Simulation summary

Calculations on an O atom (bonded to 2 Ga and 1 Zn at 1.85 to 1.93 Å) in a-InGaZnO4 cooled at a rate of 3 × 10¹² K/s (pristine, quenched model 7) with LAK on r2SCAN geometries (remark: such values missed their lab check; a learned potential made the glass) yield an electric quadrupole coupling constant C_Q of the O-17 nucleus of 3.56 MHz.